Calculated properties

Formula & Symmetry & System & Theory & Remark & Result \\
\hline
a-SiN:H ([H] = 20 at.%, cell composition Si$_{44}$N$_{62}$H$_{26}$) & - & reaction Si-N + H2S → Si-SH + H-N of one molecule with one Si-N bond, one representative 1.77 Å bond, attacked Si coordinated by 1 H and 3 N, leaving N by 3 Si at 106° and 126° to that bond & transition-state theory on r²SCAN+rVV10 & not checked against measurements; the glass is a bond-switching model; other bonds change too; the highest of 2 saddles; rough, as the saddle's unstable mode wasn't resolved; a higher saddle may lie on the way; no tunnelling or back reaction & log10 prefactor (s⁻¹, incl. ZPE term, 25 °C) 13.4; log10 of the first-order rate constant in s⁻¹ at 400 °C for a molecule adjacent to the bond 5.9; log₁₀ k$_{eff}$ (effective rate per bond in s⁻¹, equilibrium with 1 bar gas, 400 °C) -13.7; log10 prefactor (s⁻¹, incl. ZPE term, 400 °C) 13.2; log10 of the first-order rate constant in s⁻¹ at 900 °C for a molecule adjacent to the bond 8.9; log₁₀ k$_{eff}$ (effective rate per bond in s⁻¹, equilibrium with 1 bar gas, 900 °C) -6.0 \\
InGaZnO$_4$ (amorphous, low density, 5.53 g/cm³) & - & O atom (bonded to 2 In, 1 Ga and 1 Zn; to 1 In, 1 Ga and 1 Zn without the defect; 3.45 Å from the defect) at interstitial H (charge -1; as H on metal; nearest metals In at 1.7 Å, Zn at 2.7 Å, In at 2.7 Å, Zn at 3.9 Å and Ga at 3.9 Å) & r2SCAN & such values missed their lab check; a learned potential made the glass; usually not the lowest form at this charge; includes a lasting rearrangement of the glass & C_Q (e²qQ/h) of ¹⁷O 3.79 MHz; asymmetry η$_Q$ of the quadrupole coupling tensor 0.13 \\
zircon-type HfSiO$_4$ & - & vacancy-phosphorus pair (V$_\text{Hf}$–P$_\text{Si}$), q = -1, point group C1 & PBEsol at r²SCAN's lattice & further local modes may be missing & mean separation of the defect's phosphorus atom from 4 neighbouring oxygen atoms 1.551 angstrom; O–O bond length at the defect 1.476 angstrom \\
Zn/Ti co-substituted wurtzite Al$_{0.67}$Sc$_{0.33}$N with cation-site fractions of 2.08% Zn and 2.08% Ti & - & zero stress, one Al$_{30}$Sc$_{16}$TiZnN$_{48}$ special quasirandom structure (SQS), single-domain & HSE06 & the same calculation in r2SCAN+rVV10 missed its lab check & piezoelectric coefficient d$_{33}$ 25.2 pm/V; piezoelectric coefficient d$_{31}$ -8.8 pm/V; piezoelectric coefficient d$_{15}$ -2.2 pm/V; clamped-film piezoelectric coefficient d33,f along c 13.36 pm/V \\
gaseous Zn2(C10H12NO)2(Et)2 (C10H12NO has SMILES CC(C)N=c1cccccc1[O-]) & - & from the crystal with space group P-1, 1 formula unit per primitive cell & rev-vdW-DF2 & - & dipole moment μ 0.70 D; average Zn-N bond distance 1.989 angstrom; average Zn-O bond distance 2.203 angstrom; average Zn-C bond distance 1.958 angstrom \\
C & Fd-3m & interstitial N, charge +1, C2 but nearly C2v symmetry, local vibrational mode: the 2nd highest of 3, mostly of atoms other than the defect's N & RPBE at r²SCAN's lattice & - & harmonic vibrational wavenumber 1549 cm^-1 \\
Ru(0001) surface with a 1/4 ML p(2×2) oxygen adlayer in hcp hollow sites & - & B atom (in BCl2; bonded to 2 Cl, and to O of the surface) of reacted BCl3 (split into BCl2 (on O and Ru) and Cl (on Ru)), adsorption density 0.99 nm⁻² & r²SCAN on r²SCAN+rVV10 geometries & other products may be lower & Bader effective charge of boron in the ground state 2.14 e; final-state Bader charge of B, including the core-hole charge 1.14 e; adsorbate's uptake of Bader electrons in response to core ionisation (overstates the charge transfer) 1.01 \\
gas-phase electron-impact dissociative ionization e + SiH(NH$_2$)$_3$ → Si(NH$_2$)$_3$⁺ + H + 2e & - & - & r²SCAN-D4//ωB97X-D3(BJ) & not checked against measurements & thermochemical reaction threshold ΔE(0 K) 9.29 eV \\
β-Si$_3$N$_4$(0001) with OH and NH coverages of 6.0 and 6.0 nm⁻² & - & etch step (*N)2(*NH)SiF + HF(g) + H2O(g) → (*N)2SiF2···*NH2 + H2O(g) (HF adding across the Si-N back bond (to *NH), with H2O as the proton's relay), periodic slab with a lateral area of 1.50 nm² & r²SCAN+rVV10 & the surface is metastable, as it has a lower form & vibrational zero-point correction to ΔE‡ with respect to the pre-reaction adsorption complex -0.03 eV; ΔZPE (separated reactants → TS) 0.15 eV; zero-point energy correction to the co-adsorption energy of the two reactant molecules 0.18 eV; ZPE contribution to the overall reaction energy (reactants and products both separated) 0.15 eV \\
homonuclear pair of neutral lithium atoms in isolation & - & lowest state found, referenced to the free atoms & scalar-relativistic Hartree-Fock & not checked against measurements & potential energy of interaction with the atoms 1.2 Å apart 4.188 eV; potential energy of interaction with the atoms 1.3 Å apart 3.439 eV; potential energy of interaction with the atoms 1.4 Å apart 2.849 eV; potential energy of interaction with the atoms 1.5 Å apart 2.364 eV; potential energy of interaction with the atoms 1.6 Å apart 1.957 eV; potential energy of interaction with the atoms 1.8 Å apart 1.209 eV \\
clean W(110) & - & reaction HfCp(OMe)3 → C8H13HfO3* + H* (by C-H scission; HfCp(OMe)3 = (cyclopentadienyl)trimethoxohafnium) at a full inhibitor layer of acetylacetone (enol) (bound by Hacac → C5H7O2* + ½ H2; 2.7 per nm²), less one molecule per cell,, lateral cell area: 1.48 nm² & rev-vdW-DF2//r²SCAN+rVV10 & not checked against measurements; other bonds change too & ΔE$_{rxn}$ (separated reactants → adsorbed products) -2.73 eV \\
reaction chain-C6* → 2 CCC* on Al/Ir-terminated IrAl(110) & - & chain-C6: a chain of bare carbon atoms & rev-vdW-DF2 & - & C–C separation in the transition state of the bond undergoing scission 2.36 angstrom; abs(ν$_{imag}$) at the TS, rigid slab 441 cm^-1; net Bader charge on the adsorbate in the activated complex -1.98 e; ΔZPE‡ (forward) -0.05 eV \\
SiHI$_2$* dissociation to SiHI* + I* over the hexagonal MoSi$_2$(10$\bar{1}$1) surface with Si termination & - & - & harmonic transition-state theory on RPBE//rev-vdW-DF2 & the surface itself rearranges & base-10 logarithm of the per-site reverse rate constant in s⁻¹ at 300 °C and unit coverages 7.0 \\
Σ19 (116)[1-10] symmetric tilt grain boundary in bcc Nb & - & - & r²SCAN + Landauer transport & this method missed its lab check & area-normalized resistance 0.653 fΩ m²; mean electron reflectance 55.8 %; Landauer G/A 0.8540 ×10¹⁵ S/m² \\
electron-impact dissociative attachment of MoCl(CO)2 gas forming Mo(CO)2 and Cl⁻ & - & - & B2GP-PLYP-D3(BJ)//ωB97X-D3(BJ) & not checked against measurements; a ground state's spin is unsure & thermochemical reaction threshold ΔE(0 K) 0.66 eV \\
Ta–N bond cleavage in TaO(OH)$_2$-NHTaO(OH)$_2$ (a cluster model of an oxidized tantalum nitride surface) by HCl in aqueous solution & - & 3 further explicit waters, etchant at 1 mol/L, its parts already together & ωB97M-V/SMD//B3LYP-D4 & this method missed its lab check; includes the metal's uptake of water; the metal may hold too few waters; forms with a further bridge, which can be much lower, were left out & relative Gibbs energy of the pre-reactive complex (25 °C, separated reactants as zero) -124.7 kJ/mol; ΔG of the product complex vs. separated reactants (25 °C) -185.3 kJ/mol \\